PdZn5 (Amm2), (010) surface, 5.6 Å film by DFT-PBEsol (remark: doubtful) => density of states within about 0.2 eV of the Fermi level 0.403 states/eV per atom